Computed values

isolated system of one neutral manganese atom and one neutral rubidium atom, lowest electronic state found, relative to the separate atoms
functional: scalar-relativistic r2SCAN
remark: not checked against measurements
interaction energy at a separation of 2 Å: 2.963 eV
interaction energy at a separation of 2.2 Å: 1.738 eV
interaction energy at a separation of 2.4 Å: 1.013 eV
interaction energy at a separation of 2.6 Å: 0.554 eV
interaction energy at a separation of 2.8 Å: 0.272 eV
interaction energy at a separation of 3 Å: 0.118 eV

isolated system of one neutral oxygen atom and one neutral iodine atom, lowest electronic state found, relative to the separate atoms
functional: scalar-relativistic ωB97M-V
remark: not checked against measurements
interaction energy at a separation of 1.8 Å: -2.378 eV

an isolated pair of neutral Br and Sr atoms, lowest electronic state found, relative to the separate atoms
functional: scalar-relativistic MP2
remark: not checked against measurements
interaction energy at a separation of 0.8 Å: 412.3 eV
interaction energy at a separation of 0.9 Å: 270.4 eV
interaction energy at a separation of 1 Å: 182.0 eV
interaction energy at a separation of 1.1 Å: 123.7 eV
interaction energy at a separation of 1.2 Å: 85.10 eV
interaction energy at a separation of 1.3 Å: 59.41 eV

an isolated pair of neutral O and Te atoms, lowest electronic state found, relative to the separate atoms
functional: scalar-relativistic r2SCAN
remark: not checked against measurements
interaction energy at a separation of 0.2 Å: 7700.3 eV
interaction energy at a separation of 0.25 Å: 4747.5 eV
interaction energy at a separation of 0.3 Å: 3122.8 eV
interaction energy at a separation of 0.35 Å: 2174.6 eV
interaction energy at a separation of 0.4 Å: 1570.6 eV
interaction energy at a separation of 0.45 Å: 1148.6 eV

isolated system of one neutral lithium atom and one neutral zirconium atom, lowest electronic state found, relative to the separate atoms
functional: scalar-relativistic MP2
remark: not checked against measurements
interaction energy at a separation of 0.1 Å: 8292.9 eV
interaction energy at a separation of 0.125 Å: 5735.9 eV
interaction energy at a separation of 0.15 Å: 4149.5 eV
interaction energy at a separation of 0.2 Å: 2406.0 eV
interaction energy at a separation of 0.25 Å: 1553.6 eV
interaction energy at a separation of 0.3 Å: 1076.4 eV

isolated system of one neutral bromine atom and one neutral niobium atom, lowest electronic state found, relative to the separate atoms
functional: scalar-relativistic ωB97M-V
remark: not checked against measurements
interaction energy at a separation of 1.3 Å: 51.54 eV
interaction energy at a separation of 1.4 Å: 32.79 eV
interaction energy at a separation of 1.5 Å: 20.30 eV
interaction energy at a separation of 1.6 Å: 11.91 eV
interaction energy at a separation of 1.8 Å: 2.520 eV
interaction energy at a separation of 2 Å: -1.617 eV

isolated system of one neutral nickel atom and one neutral cadmium atom, lowest electronic state found, relative to the separate atoms
functional: scalar-relativistic Hartree-Fock
remark: not checked against measurements
interaction energy at a separation of 0.7 Å: 612.2 eV
interaction energy at a separation of 0.8 Å: 371.5 eV
interaction energy at a separation of 0.9 Å: 236.0 eV
interaction energy at a separation of 1 Å: 152.7 eV
interaction energy at a separation of 1.1 Å: 99.96 eV
interaction energy at a separation of 1.2 Å: 66.36 eV

an isolated pair of neutral W and Ir atoms, lowest electronic state found, relative to the separate atoms
functional: scalar-relativistic PBE0
remark: not checked against measurements
interaction energy at a separation of 1 Å: 285.0 eV

isolated system of one neutral magnesium atom and one neutral germanium atom, lowest electronic state found, relative to the separate atoms
functional: scalar-relativistic r2SCAN
remark: not checked against measurements
interaction energy at a separation of 0.5 Å: 767.6 eV
interaction energy at a separation of 0.6 Å: 452.7 eV
interaction energy at a separation of 0.7 Å: 269.8 eV
interaction energy at a separation of 0.8 Å: 160.3 eV
interaction energy at a separation of 0.9 Å: 98.10 eV
interaction energy at a separation of 1 Å: 62.59 eV

isolated system of one neutral carbon atom and one neutral rhenium atom, lowest electronic state found, relative to the separate atoms
functional: scalar-relativistic ωB97M-V
remark: not checked against measurements; lacks spin-orbit coupling, which matters here
interaction energy at a separation of 1.4 Å: -2.067 eV
interaction energy at a separation of 1.5 Å: -4.061 eV

isolated system of one neutral sodium atom and one neutral hafnium atom, lowest electronic state found, relative to the separate atoms
functional: scalar-relativistic CCSD(T)
remark: not checked against measurements
interaction energy at a separation of 0.6 Å: 624.4 eV
interaction energy at a separation of 0.7 Å: 356.8 eV
interaction energy at a separation of 0.8 Å: 216.3 eV

an isolated pair of neutral Nb and Ba atoms, lowest electronic state found, relative to the separate atoms
functional: scalar-relativistic LDA
remark: not checked against measurements
interaction energy at a separation of 0.8 Å: 635.2 eV
interaction energy at a separation of 0.9 Å: 404.6 eV
interaction energy at a separation of 1 Å: 265.7 eV
interaction energy at a separation of 1.1 Å: 175.9 eV
interaction energy at a separation of 1.2 Å: 116.9 eV
interaction energy at a separation of 1.3 Å: 77.79 eV

isolated system of one neutral cobalt atom and one neutral silver atom, lowest electronic state found, relative to the separate atoms
functional: scalar-relativistic Hartree-Fock
remark: not checked against measurements
interaction energy at a separation of 1.3 Å: 40.44 eV
interaction energy at a separation of 1.4 Å: 26.94 eV
interaction energy at a separation of 1.5 Å: 18.20 eV
interaction energy at a separation of 1.6 Å: 12.07 eV
interaction energy at a separation of 1.8 Å: 5.297 eV
interaction energy at a separation of 2 Å: 2.220 eV

isolated system of one neutral cadmium atom and one neutral osmium atom, lowest electronic state found, relative to the separate atoms
functional: scalar-relativistic CCSD(T)
remark: not checked against measurements; lacks spin-orbit coupling, which matters here
interaction energy at a separation of 1.8 Å: 10.00 eV
interaction energy at a separation of 2 Å: 4.021 eV
interaction energy at a separation of 2.2 Å: 1.277 eV
interaction energy at a separation of 2.4 Å: 0.212 eV
interaction energy at a separation of 2.6 Å: -0.075 eV

isolated system of one neutral calcium atom and one neutral zirconium atom, lowest electronic state found, relative to the separate atoms
functional: scalar-relativistic Hartree-Fock
remark: not checked against measurements
interaction energy at a separation of 0.25 Å: 8567.4 eV
interaction energy at a separation of 0.3 Å: 5654.8 eV
interaction energy at a separation of 0.35 Å: 3945.8 eV
interaction energy at a separation of 0.4 Å: 2724.1 eV
interaction energy at a separation of 0.45 Å: 1939.9 eV
interaction energy at a separation of 0.5 Å: 1429.5 eV

isolated system of one neutral vanadium atom and one neutral nickel atom, lowest electronic state found, relative to the separate atoms
functional: scalar-relativistic PBE0
remark: not checked against measurements
interaction energy at a separation of 0.5 Å: 1098.4 eV
interaction energy at a separation of 0.6 Å: 559.2 eV
interaction energy at a separation of 0.7 Å: 304.5 eV
interaction energy at a separation of 0.8 Å: 175.8 eV
interaction energy at a separation of 0.9 Å: 104.0 eV
interaction energy at a separation of 1 Å: 61.20 eV

isolated system of one neutral tantalum atom and one neutral gold atom, lowest electronic state found, relative to the separate atoms
functional: scalar-relativistic LDA
remark: not checked against measurements; lacks spin-orbit coupling, which matters here
interaction energy at a separation of 1.1 Å: 184.8 eV
interaction energy at a separation of 1.2 Å: 114.7 eV
interaction energy at a separation of 1.3 Å: 71.16 eV
interaction energy at a separation of 1.4 Å: 43.84 eV
interaction energy at a separation of 1.5 Å: 26.54 eV
interaction energy at a separation of 1.6 Å: 15.35 eV

isolated system of one neutral neon atom and one neutral selenium atom, lowest electronic state found, relative to the separate atoms
functional: scalar-relativistic Hartree-Fock
remark: not checked against measurements
interaction energy at a separation of 0.45 Å: 941.6 eV
interaction energy at a separation of 0.5 Å: 698.2 eV
interaction energy at a separation of 0.6 Å: 411.8 eV
interaction energy at a separation of 0.7 Å: 247.0 eV
interaction energy at a separation of 0.8 Å: 145.8 eV
interaction energy at a separation of 0.9 Å: 86.75 eV

isolated system of one neutral potassium atom and one neutral nickel atom, lowest electronic state found, relative to the separate atoms
functional: scalar-relativistic PBE0
remark: not checked against measurements
interaction energy at a separation of 1.8 Å: 1.184 eV
interaction energy at a separation of 2 Å: 0.239 eV
interaction energy at a separation of 2.2 Å: -0.599 eV

isolated system of one neutral scandium atom and one neutral xenon atom, lowest electronic state found, relative to the separate atoms
functional: scalar-relativistic CCSD(T)
remark: not checked against measurements
interaction energy at a separation of 2.6 Å: 0.994 eV
interaction energy at a separation of 2.8 Å: 0.586 eV
interaction energy at a separation of 3 Å: 0.366 eV
interaction energy at a separation of 3.25 Å: 0.207 eV
interaction energy at a separation of 3.5 Å: 0.112 eV
interaction energy at a separation of 3.75 Å: 0.052 eV

isolated system of one neutral molybdenum atom and one neutral rhenium atom, lowest electronic state found, relative to the separate atoms
functional: scalar-relativistic PBE0
remark: not checked against measurements
interaction energy at a separation of 0.35 Å: 10522.5 eV
interaction energy at a separation of 0.4 Å: 7211.5 eV
interaction energy at a separation of 0.45 Å: 5036.2 eV
interaction energy at a separation of 0.5 Å: 3546.3 eV
interaction energy at a separation of 0.6 Å: 1885.3 eV
interaction energy at a separation of 0.7 Å: 1077.6 eV

isolated system of one neutral potassium atom and one neutral platinum atom, lowest electronic state found, relative to the separate atoms
functional: scalar-relativistic Hartree-Fock
remark: not checked against measurements; lacks spin-orbit coupling, which matters here
interaction energy at a separation of 1.6 Å: 10.97 eV
interaction energy at a separation of 1.8 Å: 4.747 eV
interaction energy at a separation of 2 Å: 2.225 eV
interaction energy at a separation of 2.2 Å: 1.069 eV

isolated system of one neutral phosphorus atom and one neutral tantalum atom, lowest electronic state found, relative to the separate atoms
functional: scalar-relativistic PBE0
remark: not checked against measurements
interaction energy at a separation of 0.6 Å: 834.9 eV
interaction energy at a separation of 0.7 Å: 490.7 eV
interaction energy at a separation of 0.8 Å: 304.0 eV

isolated system of one neutral nickel atom and one neutral rhodium atom, lowest electronic state found, relative to the separate atoms
functional: scalar-relativistic LDA
remark: not checked against measurements
interaction energy at a separation of 0.3 Å: 8010.0 eV
interaction energy at a separation of 0.35 Å: 5378.0 eV
interaction energy at a separation of 0.4 Å: 3722.8 eV
interaction energy at a separation of 0.45 Å: 2660.4 eV
interaction energy at a separation of 0.5 Å: 1952.5 eV
interaction energy at a separation of 0.6 Å: 1024.8 eV

isolated neutral Te–Te diatomic system, lowest electronic state found, relative to the separate atoms
functional: scalar-relativistic PBE0
remark: not checked against measurements
interaction energy at a separation of 0.35 Å: 9771.2 eV
interaction energy at a separation of 0.4 Å: 6855.9 eV
interaction energy at a separation of 0.45 Å: 4957.5 eV
interaction energy at a separation of 0.5 Å: 3668.2 eV
interaction energy at a separation of 0.6 Å: 2067.2 eV
interaction energy at a separation of 0.7 Å: 1223.7 eV

isolated system of one neutral argon atom and one neutral xenon atom, lowest electronic state found, relative to the separate atoms
functional: scalar-relativistic PBE0
remark: the same calculation in r2SCAN missed its lab check on noble gases' repulsion below 80 eV
interaction energy at a separation of 0.6 Å: 1006.0 eV
interaction energy at a separation of 0.7 Å: 611.1 eV
interaction energy at a separation of 0.8 Å: 398.0 eV
interaction energy at a separation of 0.9 Å: 270.5 eV
interaction energy at a separation of 1 Å: 189.2 eV
interaction energy at a separation of 1.1 Å: 133.9 eV

isolated system of one neutral silicon atom and one neutral chlorine atom, lowest electronic state found, relative to the separate atoms
functional: scalar-relativistic Hartree-Fock
remark: not checked against measurements
interaction energy at a separation of 1.5 Å: 4.222 eV
interaction energy at a separation of 1.6 Å: 1.005 eV
interaction energy at a separation of 1.8 Å: -2.127 eV

isolated system of one neutral technetium atom and one neutral indium atom, lowest electronic state found, relative to the separate atoms
functional: scalar-relativistic r2SCAN
remark: not checked against measurements; r2SCAN's free Tc atom has a configuration that isn't the lowest in CCSD(T)
interaction energy at a separation of 1.8 Å: 6.862 eV
interaction energy at a separation of 2 Å: 1.397 eV
interaction energy at a separation of 2.2 Å: -0.857 eV
interaction energy at a separation of 2.4 Å: -1.606 eV

isolated system of one neutral rubidium atom and one neutral technetium atom, lowest electronic state found, relative to the separate atoms
functional: scalar-relativistic LDA
remark: not checked against measurements; the basis may hold a barely bound electron too tightly
interaction energy at a separation of 0.35 Å: 6535.3 eV

isolated system of one neutral neon atom and one neutral indium atom, lowest electronic state found, relative to the separate atoms
functional: scalar-relativistic CCSD(T)
remark: not checked against measurements
interaction energy at a separation of 0.2 Å: 9003.2 eV
interaction energy at a separation of 0.25 Å: 5537.8 eV
interaction energy at a separation of 0.3 Å: 3639.2 eV
interaction energy at a separation of 0.35 Å: 2533.6 eV
interaction energy at a separation of 0.4 Å: 1825.7 eV
interaction energy at a separation of 0.45 Å: 1327.0 eV

isolated system of one neutral oxygen atom and one neutral lutetium atom, lowest electronic state found, relative to the separate atoms
functional: scalar-relativistic ωB97M-V
remark: not checked against measurements
interaction energy at a separation of 0.2 Å: 8990.5 eV
interaction energy at a separation of 0.25 Å: 5477.0 eV
interaction energy at a separation of 0.3 Å: 3555.1 eV
interaction energy at a separation of 0.35 Å: 2376.6 eV
interaction energy at a separation of 0.4 Å: 1630.4 eV
interaction energy at a separation of 0.45 Å: 1150.7 eV

isolated system of one neutral tin atom and one neutral lutetium atom, lowest electronic state found, relative to the separate atoms
functional: scalar-relativistic PBE0
remark: not checked against measurements
interaction energy at a separation of 0.9 Å: 421.2 eV
interaction energy at a separation of 1 Å: 266.4 eV
interaction energy at a separation of 1.1 Å: 173.8 eV
interaction energy at a separation of 1.2 Å: 115.2 eV
interaction energy at a separation of 1.3 Å: 76.81 eV
interaction energy at a separation of 1.4 Å: 51.16 eV